We ran HSE06 hybrid DFT on a hafnium–hafnium defect pair (Hf_La–Hf_La) in A-type La₂O₃ (q = -1, S = 1/2, approximately C1 symmetry) (remark: this charge is never the stable one; the cell is far too small for this state) and found that its net spin on all the Hf atoms is 0.01 electrons, its net spin on all the La atoms is 0.53 electrons and its net spin on all the O atoms is 0.46 electrons.

We ran r2SCAN meta-GGA on an O atom (bonded to 3 In at 2.00 to 2.12 Å) in amorphous In2O3 (defect-free, quenched sample 5) (remark: such values missed their lab check; a learned potential made the glass) and found that its quadrupole coupling C_Q of ¹⁷O is 5.81 MHz and its field-gradient asymmetry η is 0.43.

We ran r2SCAN meta-GGA on a Zn atom (bonded to 4 O; 3.50 Å from the defect) at an O vacancy (charge 0; the missing O was bonded to 3 In; nearest metals In at 1.9 Å, In at 2.0 Å, In at 2.5 Å, Zn at 3.0 Å and Zn at 3.1 Å) in indium zinc oxide (amorphous, 2 In per 1 Zn) (remark: such values missed their lab check; a learned potential made the glass) and found that its quadrupole coupling C_Q of ⁶⁷Zn is -16.6 MHz and its field-gradient asymmetry η is 0.45.

When one Ar atom captured by the Ni monovacancy in Ni₂Si (space group No. 62) (lowest-energy Ni site, Ar coordinated by 10 Ni and 6 Si) is calculated with RPBE on rescaled r²SCAN geometries (remark: not checked against measurements; the whole cell distorts with the interstitial, so it may depend much on the cell's size; the small cell strains the interstitial, raising its energy; includes the vacancy's move to another kind of site), the binding energy of interstitial Ar to the vacancy (positive if they attract, without zero-point energy) is 2.96 eV and the binding energy of interstitial Ar to the vacancy (positive if they attract, with zero-point energy from r2SCAN) is 2.96 eV.